DFT results

CaRh2PdB in P4/mmm / DFT (r2SCAN) / Drude plasma frequency 3.71 eV / rms band velocity at the Fermi level 3.45 ×10⁵ m/s / ρ·λ 14.2 ×10⁻¹⁶ Ω m² / ħω_p,min 3.55 eV / Drude plasma energy (maximum over directions) 3.79 eV / ρλ product along the best axis 13.2 ×10⁻¹⁶ Ω m²
orthorhombic MgNiAl₂ in Pnma, no. 62 / DFT (r2SCAN) / Drude plasma frequency 2.37 eV / rms band velocity at the Fermi level 3.88 ×10⁵ m/s / ρ·λ 38.2 ×10⁻¹⁶ Ω m² / ħω_p,min 2.16 eV / Drude plasma energy (maximum over directions) 2.55 eV / ρλ product along the best axis 35.3 ×10⁻¹⁶ Ω m²
Na2Ag3Zn in R-3m / DFT (r2SCAN) / Drude plasma frequency 4.77 eV / rms band velocity at the Fermi level 8.14 ×10⁵ m/s / ρ·λ 18.6 ×10⁻¹⁶ Ω m² / ħω_p,min 4.59 eV / Drude plasma energy (maximum over directions) 5.11 eV / ρλ product along the best axis 16.2 ×10⁻¹⁶ Ω m²
rhombohedral La₃MgRh₈ in R3m, no. 160 / DFT (r2SCAN) / Drude plasma frequency 3.44 eV / rms band velocity at the Fermi level 3.85 ×10⁵ m/s / ρ·λ 16.8 ×10⁻¹⁶ Ω m² / ħω_p,min 3.07 eV / Drude plasma energy (maximum over directions) 3.61 eV / ρλ product along the best axis 15.3 ×10⁻¹⁶ Ω m²
tetragonal LiCdZnF₆ in P4₂nm, no. 102 / DFT (r2SCAN) / Drude plasma frequency 1.39 eV / rms band velocity at the Fermi level 1.91 ×10⁵ m/s / ρ·λ 49.0 ×10⁻¹⁶ Ω m² / ħω_p,min 0.39 eV / Drude plasma energy (maximum over directions) 1.68 eV / ρλ product along the best axis 33.7 ×10⁻¹⁶ Ω m²
orthorhombic Ca₄AgGa₃ in Pmm2, no. 25 / DFT (r2SCAN) / Drude plasma frequency 3.60 eV / rms band velocity at the Fermi level 4.61 ×10⁵ m/s / ρ·λ 19.5 ×10⁻¹⁶ Ω m² / ħω_p,min 1.59 eV / Drude plasma energy (maximum over directions) 4.85 eV / ρλ product along the best axis 12.3 ×10⁻¹⁶ Ω m²
orthorhombic YSc₂Cu₄Ge₂Si₂ in Immm, no. 71 / DFT (r2SCAN) / Drude plasma frequency 3.12 eV / rms band velocity at the Fermi level 5.64 ×10⁵ m/s / ρ·λ 30.3 ×10⁻¹⁶ Ω m² / ħω_p,min 2.40 eV / Drude plasma energy (maximum over directions) 3.60 eV / ρλ product along the best axis 25.1 ×10⁻¹⁶ Ω m²
orthorhombic Co₂B (dicobalt boride) in Pnma, no. 62 / DFT (r2SCAN) / Drude plasma frequency 3.93 eV / rms band velocity at the Fermi level 2.46 ×10⁵ m/s / ρ·λ 9.81 ×10⁻¹⁶ Ω m² / ħω_p,min 3.33 eV / Drude plasma energy (maximum over directions) 4.36 eV / ρλ product along the best axis 7.98 ×10⁻¹⁶ Ω m²
trigonal MgZrPd₂Al₂ in P3̄m1, no. 164 / DFT (r2SCAN) / Drude plasma frequency 5.05 eV / rms band velocity at the Fermi level 5.43 ×10⁵ m/s / ρ·λ 11.1 ×10⁻¹⁶ Ω m² / ħω_p,min 4.74 eV / Drude plasma energy (maximum over directions) 5.61 eV / ρλ product along the best axis 9.31 ×10⁻¹⁶ Ω m²
skutterudite-type NiSb₃ / DFT (r2SCAN) / Drude plasma frequency 3.81 eV / rms band velocity at the Fermi level 4.79 ×10⁵ m/s / ρ·λ 17.4 ×10⁻¹⁶ Ω m²
monoclinic Ti₄V₂Zn₃C₃ in C2/c, no. 15 / DFT (r2SCAN) / Drude plasma frequency 2.71 eV / rms band velocity at the Fermi level 2.80 ×10⁵ m/s / ρ·λ 19.7 ×10⁻¹⁶ Ω m² / ħω_p,min 2.20 eV / Drude plasma energy (maximum over directions) 3.00 eV / ρλ product along the best axis 16.4 ×10⁻¹⁶ Ω m²
orthorhombic Ba₃(CN₂)₂ in Immm, no. 71 / DFT (r2SCAN) / Drude plasma frequency 1.40 eV / rms band velocity at the Fermi level 3.58 ×10⁵ m/s / ρ·λ 96.6 ×10⁻¹⁶ Ω m² / ħω_p,min 0.99 eV / Drude plasma energy (maximum over directions) 1.57 eV / ρλ product along the best axis 75.4 ×10⁻¹⁶ Ω m²
cubic PdBe₄Al in F4̄3m, no. 216 / DFT (r2SCAN) / Drude plasma frequency 5.47 eV / rms band velocity at the Fermi level 8.03 ×10⁵ m/s / ρ·λ 13.5 ×10⁻¹⁶ Ω m²
tetragonal Y₄RhAu₃ in P4/mmm, no. 123 / DFT (r2SCAN) / Drude plasma frequency 5.21 eV / rms band velocity at the Fermi level 6.42 ×10⁵ m/s / ρ·λ 12.4 ×10⁻¹⁶ Ω m² / ħω_p,min 5.00 eV / Drude plasma energy (maximum over directions) 5.31 eV / ρλ product along the best axis 11.6 ×10⁻¹⁶ Ω m²
monoclinic Ba₅PdN in C2/c, no. 15 / DFT (r2SCAN) / Drude plasma frequency 1.23 eV / rms band velocity at the Fermi level 2.35 ×10⁵ m/s / ρ·λ 80.6 ×10⁻¹⁶ Ω m² / ħω_p,min 1.11 eV / Drude plasma energy (maximum over directions) 1.32 eV / ρλ product along the best axis 72.1 ×10⁻¹⁶ Ω m²
tetragonal Hf₅Rh₄Zn in P4/mmm, no. 123 / DFT (r2SCAN) / Drude plasma frequency 4.92 eV / rms band velocity at the Fermi level 4.87 ×10⁵ m/s / ρ·λ 10.3 ×10⁻¹⁶ Ω m² / ħω_p,min 3.06 eV / Drude plasma energy (maximum over directions) 5.63 eV / ρλ product along the best axis 7.96 ×10⁻¹⁶ Ω m²
trigonal La₂YO₃ in P3̄m1, no. 164 / DFT (r2SCAN) / Drude plasma frequency 4.63 eV / rms band velocity at the Fermi level 5.22 ×10⁵ m/s / ρ·λ 13.0 ×10⁻¹⁶ Ω m² / ħω_p,min 4.51 eV / Drude plasma energy (maximum over directions) 4.85 eV / ρλ product along the best axis 11.7 ×10⁻¹⁶ Ω m²
orthorhombic Fe₅Co₃ in Cmmm, no. 65 / DFT (r2SCAN) / Drude plasma frequency 5.87 eV / rms band velocity at the Fermi level 7.55 ×10⁵ m/s / ρ·λ 14.0 ×10⁻¹⁶ Ω m² / ħω_p,min 5.77 eV / Drude plasma energy (maximum over directions) 6.04 eV / ρλ product along the best axis 13.3 ×10⁻¹⁶ Ω m²
orthorhombic Nb₃ZnN in Cmcm, no. 63 / DFT (r2SCAN) / Drude plasma frequency 3.28 eV / rms band velocity at the Fermi level 3.66 ×10⁵ m/s / ρ·λ 17.8 ×10⁻¹⁶ Ω m² / ħω_p,min 2.86 eV / Drude plasma energy (maximum over directions) 3.53 eV / ρλ product along the best axis 15.0 ×10⁻¹⁶ Ω m²
CeRhGe in Pnma / DFT (r2SCAN) / Drude plasma frequency 0.77 eV / rms band velocity at the Fermi level 1.19 ×10⁵ m/s / ρ·λ 117 ×10⁻¹⁶ Ω m² / ħω_p,min 0.63 eV / Drude plasma energy (maximum over directions) 0.96 eV / ρλ product along the best axis 92.1 ×10⁻¹⁶ Ω m²
monoclinic PaCrAl in C2/m, no. 12 / DFT (r2SCAN) / Drude plasma frequency 3.03 eV / rms band velocity at the Fermi level 2.80 ×10⁵ m/s / ρ·λ 16.3 ×10⁻¹⁶ Ω m² / ħω_p,min 2.33 eV / Drude plasma energy (maximum over directions) 3.91 eV / ρλ product along the best axis 11.0 ×10⁻¹⁶ Ω m²
monoclinic BiTi₂Se₆ in C2/m, no. 12 / r2SCAN+rVV10 / Drude plasma frequency 2.07 eV / rms band velocity at the Fermi level 3.47 ×10⁵ m/s / ρ·λ 42.8 ×10⁻¹⁶ Ω m² / ħω_p,min 1.13 eV / Drude plasma energy (maximum over directions) 3.06 eV / ρλ product along the best axis 21.4 ×10⁻¹⁶ Ω m²
monoclinic AmSeS in P2₁/c, no. 14 / DFT (r2SCAN) / Drude plasma frequency 3.21 eV / rms band velocity at the Fermi level 2.83 ×10⁵ m/s / ρ·λ 22.5 ×10⁻¹⁶ Ω m² / ħω_p,min 1.41 eV / Drude plasma energy (maximum over directions) 4.03 eV / ρλ product along the best axis 19.0 ×10⁻¹⁶ Ω m²
monoclinic Ca₅LaS₆ in C2/m, no. 12 / DFT (r2SCAN) / Drude plasma frequency 2.80 eV / rms band velocity at the Fermi level 5.87 ×10⁵ m/s / ρ·λ 37.5 ×10⁻¹⁶ Ω m² / ħω_p,min 2.61 eV / Drude plasma energy (maximum over directions) 2.99 eV / ρλ product along the best axis 33.5 ×10⁻¹⁶ Ω m²